Computed values

Calculations on Ca2AlSbO6 [C2/m] with r2SCAN (remark: without LO-TO splitting) yield a highest phonon wavenumber at q = 0 (without LO–TO splitting) of 805 cm⁻¹.

With SevenNet-l3i5 (machine-learned potential), we obtain for InCuHf [P6_3mc] (remark: doubtful: it relaxed to a cell whose proportions differ from the given one's by over 8%) a softest optical mode frequency at q = 0 (negative if unstable) of 79.24 cm⁻¹.

With HSE06+D3(BJ), we obtain for Sn4Al2O11 [P-1] (remark: doubtful) a directionally averaged hole effective mass (harmonic mean) of 3.511 m_e.

With r2SCAN, we obtain for NiPdSi2 [Pmn2_1] (on the lattice of CoNiSi2) a calculated bandgap energy of 0.00 eV.

With PET-MAD-S 1.6 (machine-learned potential), we obtain for AgMgAs [P4/nmm] an enthalpy of formation of -0.36 eV atom⁻¹.

Calculations on ordered Mg0.25Cd0.75O [P-43m] with MACE-MPA-0+D3(BJ) (machine-learned potential) (remark: without LO-TO splitting) yield a highest phonon wavenumber at q = 0 (without LO–TO splitting) of 496 cm⁻¹.

With OFR2, we obtain for SnInSb [P3m1] (+1.5% uniaxial strain along [0001]) an average volume per atom of 28.5 Å³ per atom.

With HSEsol, we obtain for NiSiO3 [R-3] (on the lattice of NiGeO3) a softest optical mode frequency at q = 0 (negative if unstable) of 171.3 cm⁻¹.